{"compound": "Al3N2P", "space_group": "Cmc2_1, no. 36", "method": "evGW0@PBEsol", "calculated direct band gap [eV]": 3.849}